Compound	Space group	System	Theory	Remark	Ionization potential [eV]
(100)-oriented MgTe3 surface	P-421m	7.8 Å thick	PBEsol	doubtful: the cells may differ in a second way, such as a distortion that only some of them made, so their differences needn't come from the stated change	5.13
(11-20)-oriented AlCu2InO4 surface	P-3m1	7.8 Å thick	r2SCAN	-	4.47
CdSnSb2	R3m	(11-20) surface, 4.6 Å film	PBE	-	4.91
InN	-	(10-10) film, about 12 Å thick, with Sc for the outermost In	PBEsol	-	3.65
ilmenite NaSbO3	R-3	(10-11) surface, 18.0 Å film	PBE	-	6.30
(010)-oriented Na2AgIn3S6 surface	C2/m	5.7 Å thick	r2SCAN	-	4.38
(11-20)-oriented LaAgO2 surface	R-3m	5.8 Å thick	PBE	-	3.91
(100)-oriented orthorhombic ZnGeN2 surface	-	5.4 Å thick	PBEsol	-	5.77